{"formula": "rutile titanium(IV) oxide", "sg": "P42/mnm, no. 136", "case": "palladium replacing titanium, charge -2, spin 1, about D2h symmetry, nucleus: Ti with 6 O at 1.86 to 2.00 Å, 3.57 Å from the atom with the most spin, mean of 4 alike", "xc": "HSE", "remark": "not checked against measurements", "⁴⁷Ti quadrupolar coupling constant [MHz]": -29.0, "EFG asymmetry parameter η": 0.35}